Calculated properties

* Lu$_3$Cu$_3$Ga$_8$ [#71]: r2SCAN resistivity–mean free path product along the worst axis 32.9 ×10⁻¹⁶ Ω m²
* BaPd$_2$P$_2$ [#123]: r2SCAN resistivity–mean free path product along the worst axis 37.6 ×10⁻¹⁶ Ω m²
* Ta2PdSe7 [C2/m]: r2SCAN+rVV10 resistivity–mean free path product along the worst axis 570 ×10⁻¹⁶ Ω m²
* Ni6Zn2CN [P4/mmm]: r2SCAN resistivity–mean free path product along the worst axis 19.5 ×10⁻¹⁶ Ω m²
* Ba$_2$Ga$_2$Ge$_2$As [#12]: r2SCAN resistivity–mean free path product along the worst axis 41.5 ×10⁻¹⁶ Ω m²
* Sc$_4$TaCo$_5$ [#123]: r2SCAN resistivity–mean free path product along the worst axis 83.5 ×10⁻¹⁶ Ω m²
* Ca6AgZn [I4/mmm]: r2SCAN resistivity–mean free path product along the worst axis 16.4 ×10⁻¹⁶ Ω m²
* HoTc$_2$ [#194]: r2SCAN resistivity–mean free path product along the worst axis 12.8 ×10⁻¹⁶ Ω m²
* Hf$_2$TaGe$_6$ [#21]: r2SCAN resistivity–mean free path product along the worst axis 20.3 ×10⁻¹⁶ Ω m²
* NbNi$_6$Cu$_5$ [#10]: r2SCAN resistivity–mean free path product along the worst axis 22.5 ×10⁻¹⁶ Ω m²
* BaCa$_2$Zn [#123]: r2SCAN resistivity–mean free path product along the worst axis 111 ×10⁻¹⁶ Ω m²
* BaPt$_2$ZnIn [#119]: r2SCAN resistivity–mean free path product along the worst axis 16.8 ×10⁻¹⁶ Ω m²
* CaAuGa [#44]: r2SCAN resistivity–mean free path product along the worst axis 39.4 ×10⁻¹⁶ Ω m²
* Ga₂Pd₂Sm [I4/mmm]: r2SCAN resistivity–mean free path product along the worst axis 11.9 ×10⁻¹⁶ Ω m²
* Ca$_5$ScAu$_6$ [#65]: r2SCAN resistivity–mean free path product along the worst axis 13.7 ×10⁻¹⁶ Ω m²
* NiPdGe$_2$ [#26]: r2SCAN resistivity–mean free path product along the worst axis 20.8 ×10⁻¹⁶ Ω m²
* CrNi9Si2 [P4/mmm]: r2SCAN resistivity–mean free path product along the worst axis 27.4 ×10⁻¹⁶ Ω m², spin polarisation of the current 16 %
* HfTa$_2$Rh$_5$ [#55]: r2SCAN resistivity–mean free path product along the worst axis 27.0 ×10⁻¹⁶ Ω m²
* ScZr$_2$Ru [#44]: r2SCAN resistivity–mean free path product along the worst axis 19.1 ×10⁻¹⁶ Ω m²
* Sr4ZnIn3 [P4/mmm]: r2SCAN resistivity–mean free path product along the worst axis 24.7 ×10⁻¹⁶ Ω m²
* Y2Zn2In3 [Cmcm]: r2SCAN resistivity–mean free path product along the worst axis 56.6 ×10⁻¹⁶ Ω m²
* Ba$_2$Pd$_6$BP [#166]: r2SCAN resistivity–mean free path product along the worst axis 41.5 ×10⁻¹⁶ Ω m²
* Sc$_6$CS$_3$ [#14]: r2SCAN resistivity–mean free path product along the worst axis 44.4 ×10⁻¹⁶ Ω m²
* Sr$_2$CaPd$_7$Pt$_2$ [#166]: r2SCAN resistivity–mean free path product along the worst axis 24.3 ×10⁻¹⁶ Ω m², spin polarisation of the current -21 %